With r2SCAN, we obtain for TaNbTiCN2 (P1) (2 + 2 superlattice) a volume of 11.3 Å³ per atom.
Calculations on SnZrS2Se2 (P3m1, #156) with rev-vdW-DF2 yield a volume of 24.6 Å³ per atom.
With SCAN, we obtain for CdMgGe2As4 (I-4, #82) (1/1 superlattice) a volume of 24.9 Å³ per atom.
Calculations on MgZnSn2O6 (Pm) (2 + 2 superlattice) with PBEsol yield a volume of 11.8 Å³ per atom.
With PBE, we obtain for Ni6MoNb (Pmm2, #25) (1/1 superlattice) a volume of 12.1 Å³ per atom.
Calculations on Mn2SrBaO6 (P-3m1, #164) (2/2 superlattice) with PBE (remark: not the ground state) yield a volume of 13.5 Å³ per atom.
With r2SCAN, we obtain for Al2LaSbO6 (P4/mmm) (1 + 1 superlattice) a volume of 10.6 Å³ per atom.
With PET-OMat-S (machine-learned potential), we obtain for Ni3Cu3Ir2 (P2/m, #10) (1/1 superlattice) a volume of 12.4 Å³ per atom.